At the r2SCAN level, ScTiCu₄Zn₂ (P4/mmm) shows a volume of 13.7 Å³ per atom.
According to r2SCAN, MnNi₂Pt (P4/mmm) has an elastic constant (C11) of 277 GPa, an elastic constant (C12) of 153 GPa, an elastic constant (C13) of 154 GPa, an elastic constant (C33) of 277 GPa, an elastic constant (C44) of 137 GPa and an elastic constant (C66) of 137 GPa.
According to r2SCAN, HfZnGa₂ (P4/mmm) has an elastic constant (C11) of 209 GPa, an elastic constant (C12) of 64.9 GPa, an elastic constant (C13) of 67.1 GPa, an elastic constant (C33) of 227 GPa, an elastic constant (C44) of 65.8 GPa and an elastic constant (C66) of 78.6 GPa.
At the HSE06 level, Tutton salt Rb₂Mn(SeO₄)₂·6H₂O shows a calculated band gap of 4.20 eV.